Relaxed structures from a DFT study of the reaction O-Ru(EtCp)* + O3 → O-Ru(EtCpO3)* (oxidant's insertion; following O-H* + Ru(EtCp)(dmpd) → O-Ru(EtCp)* + Hdmpd; the grafted Ru is bonded to one O and one OH of the surface; dmpd = 2,4-dimethylpentadienyl) on α-cristobalite SiO2(101) with 4.9 single silanols per nm²

They can include metastable forms and reference structures, such as a clean host or a free molecule. Learned potentials proposed many of the starting structures, and made any amorphous part.

A slab (C7H24O67RuSi32, net moment 2 μB), relaxed in r2SCAN+rVV10 with the first 40 atoms held:
131
Lattice="12.8567 0 0 -2.0524 12.6918 0 0 0 27.5" pbc="T T F"
H 7.08 2.814 6
H 3.353 5.987 6
H -0.375 9.16 6
H 8.755 12.333 6
H 1.73 0.184 6.474
H 10.859 3.357 6.474
H 7.132 6.53 6.474
H 3.405 9.703 6.474
O 5.86 1.102 7.332
O 2.133 4.275 7.332
O 11.262 7.448 7.332
O 7.535 10.621 7.332
Si 6.589 2.542 7.355
Si 2.862 5.715 7.355
Si -0.866 8.888 7.355
Si 8.264 12.061 7.355
Si 2.254 0.295 7.843
O 9.267 0.518 7.773
Si 11.383 3.467 7.843
O 5.539 3.691 7.773
Si 7.656 6.64 7.843
O 1.812 6.864 7.773
Si 3.929 9.813 7.843
O 10.941 10.037 7.773
O 0 2.816 7.898
O 9.129 5.989 7.898
O 5.402 9.162 7.898
O 1.675 12.335 7.898
Si 5.232 0.017 8.345
O 2.383 1.84 8.29
Si 1.505 3.19 8.345
O 11.512 5.013 8.29
Si 10.634 6.363 8.345
O 7.785 8.186 8.29
Si 6.907 9.536 8.345
O 4.058 11.358 8.29
O 7.806 2.577 8.414
O 4.078 5.75 8.414
O 0.351 8.923 8.414
O 9.481 12.096 8.414
Si 9.104 1.72 8.849
Si 1.652 8.069 8.842
O 10.407 2.673 8.866
Si 5.377 4.89 8.855
O 6.679 5.847 8.864
O 2.957 9.02 8.863
Si 10.78 11.236 8.853
O -0.778 12.195 8.862
O 5.3 0.678 9.807
O 1.493 3.809 9.844
O 10.664 6.989 9.832
O 6.91 10.178 9.829
O 8.902 1.141 10.347
O 1.467 7.486 10.333
O 10.583 10.642 10.341
O 5.18 4.316 10.353
O 1.718 11.699 11.108
Si 4.574 0.402 11.216
O 9.209 5.317 11.241
O 0.071 2.18 11.33
Si 0.877 3.585 11.322
Si 10.004 6.728 11.276
O 5.528 8.479 11.267
Si 6.282 9.911 11.286
O 3.581 1.627 11.531
O 8.984 7.936 11.614
O -0.105 4.811 11.707
O 5.237 11.086 11.671
Si 1.956 7.763 11.847
Si 9.413 1.336 11.87
Si 5.663 4.49 11.89
Si 11.099 10.845 11.866
O 10.866 0.688 12.09
O 7.145 3.887 12.1
O 3.407 7.105 12.121
O -0.285 10.232 12.078
O 2.115 9.329 12.183
O -1.653 12.412 12.231
O 9.528 2.895 12.269
O 5.769 6.053 12.29
Si 1.251 10.711 12.331
O 5.734 0.396 12.356
Si 12.403 1.08 12.403
O 2.062 3.572 12.424
Si 8.686 4.269 12.367
O 11.147 6.731 12.417
Si 4.959 7.442 12.38
O 7.461 9.952 12.392
Si 3.372 2.677 12.748
Si 8.777 9.075 12.748
Si 5.016 12.288 12.725
O 8.355 0.555 12.831
O 4.639 3.686 12.846
Si -0.33 5.977 12.812
O 0.891 7.039 12.822
O 10.059 10.055 12.831
O 1.581 11.458 13.7
O 8.878 4.947 13.838
O 12.505 1.646 13.915
O 5.128 8.113 13.86
H 3.308 0.904 14.1
O 3.103 1.854 14.119
H 6.039 8.201 14.174
O 8.414 8.376 14.176
O 4.732 11.649 14.24
H 0.522 1.865 14.257
H 9.727 4.798 14.269
O -0.525 5.365 14.297
H 8.779 7.5 14.341
H 2.698 7.3 14.632
H 0.549 8.997 14.839
H 5.506 11.54 14.8
Ru 2.922 10.444 14.944
H 0.073 5.657 14.998
C 1.481 8.994 15.397
C 2.276 7.722 15.542
O 1.512 6.654 16.123
H 4.351 7.791 16.387
H 0.1 11.214 16.404
C 1.728 9.856 16.513
C 3.329 8.077 16.632
C 3.09 9.541 16.885
C 0.783 10.815 17.159
O 1.564 7.004 17.536
H 1.343 11.66 17.571
O 2.966 7.198 17.726
H 3.584 10.03 17.719
H -0.592 9.294 17.872
C -0.009 10.124 18.273
H -0.69 10.827 18.752
H 0.662 9.719 19.032

A slab (C7H24O67RuSi32, net moment 2 μB), relaxed in r2SCAN+rVV10 with the first 40 atoms held:
131
Lattice="12.8567 0 0 -2.0524 12.6918 0 0 0 27.5" pbc="T T F"
H 7.08 2.814 6
H 3.353 5.987 6
H -0.375 9.16 6
H 8.755 12.333 6
H 1.73 0.184 6.474
H 10.859 3.357 6.474
H 7.132 6.53 6.474
H 3.405 9.703 6.474
O 5.86 1.102 7.332
O 2.133 4.275 7.332
O 11.262 7.448 7.332
O 7.535 10.621 7.332
Si 6.589 2.542 7.355
Si 2.862 5.715 7.355
Si -0.866 8.888 7.355
Si 8.264 12.061 7.355
Si 2.254 0.295 7.843
O 9.267 0.518 7.773
Si 11.383 3.467 7.843
O 5.539 3.691 7.773
Si 7.656 6.64 7.843
O 1.812 6.864 7.773
Si 3.929 9.813 7.843
O 10.941 10.037 7.773
O 0 2.816 7.898
O 9.129 5.989 7.898
O 5.402 9.162 7.898
O 1.675 12.335 7.898
Si 5.232 0.017 8.345
O 2.383 1.84 8.29
Si 1.505 3.19 8.345
O 11.512 5.013 8.29
Si 10.634 6.363 8.345
O 7.785 8.186 8.29
Si 6.907 9.536 8.345
O 4.058 11.358 8.29
O 7.806 2.577 8.414
O 4.078 5.75 8.414
O 0.351 8.923 8.414
O 9.481 12.096 8.414
Si 9.104 1.72 8.849
Si 1.653 8.07 8.843
O 10.407 2.673 8.866
Si 5.377 4.89 8.855
O 6.679 5.847 8.864
O 2.957 9.019 8.863
Si 10.779 11.236 8.852
O -0.778 12.194 8.862
O 5.303 0.68 9.806
O 1.494 3.808 9.845
O 10.664 6.988 9.832
O 6.91 10.176 9.83
O 8.902 1.14 10.347
O 1.468 7.491 10.336
O 10.579 10.642 10.34
O 5.179 4.316 10.353
O 1.722 11.693 11.098
Si 4.575 0.398 11.212
O 9.209 5.315 11.241
O 0.07 2.178 11.329
Si 0.879 3.581 11.324
Si 10.005 6.726 11.276
O 5.532 8.475 11.272
Si 6.284 9.908 11.287
O 3.578 1.621 11.526
O 8.985 7.934 11.617
O -0.101 4.809 11.71
O 5.237 11.083 11.672
Si 9.413 1.335 11.87
Si 5.662 4.485 11.89
Si 1.956 7.766 11.851
Si 11.098 10.844 11.864
O 10.865 0.685 12.088
O 7.145 3.885 12.098
O 3.407 7.108 12.125
O -0.285 10.23 12.068
O 2.115 9.332 12.194
O -1.653 12.41 12.231
O 9.528 2.893 12.269
O 5.766 6.048 12.294
Si 1.248 10.715 12.325
O 5.734 0.393 12.353
Si 12.402 1.078 12.403
O 2.062 3.562 12.427
Si 8.685 4.267 12.366
O 11.148 6.727 12.417
Si 4.96 7.439 12.384
O 7.464 9.952 12.393
Si 3.373 2.667 12.748
Si 8.779 9.073 12.749
Si 5.016 12.286 12.723
O 8.355 0.554 12.83
O 4.639 3.677 12.844
Si -0.328 5.975 12.814
O 0.89 7.04 12.823
O 10.061 10.052 12.832
O 1.568 11.475 13.689
O 8.876 4.944 13.838
O 12.502 1.644 13.914
O 5.13 8.108 13.865
H 3.299 0.88 14.077
O 3.114 1.835 14.116
H 6.041 8.192 14.179
O 8.415 8.376 14.178
O 4.729 11.65 14.238
H 0.518 1.869 14.256
H 9.724 4.793 14.27
O -0.52 5.362 14.298
H 8.784 7.503 14.347
H 2.682 7.311 14.649
H 0.533 9.012 14.831
H 5.503 11.524 14.795
Ru 2.914 10.452 14.933
H 0.064 5.669 15.004
C 1.463 9.012 15.393
C 2.255 7.741 15.552
O 1.488 6.678 16.139
H 4.325 7.818 16.408
H -0.039 11.074 16.368
C 1.703 9.884 16.501
C 3.302 8.106 16.644
H 1.883 12.683 16.596
C 3.066 9.573 16.881
C 0.764 10.889 17.087
O 1.532 7.042 17.549
C 1.437 12.203 17.472
O 2.933 7.237 17.745
H 3.567 10.068 17.706
H 2.767 0.209 17.895
H 0.297 10.435 17.97
H 2.225 12.048 18.21
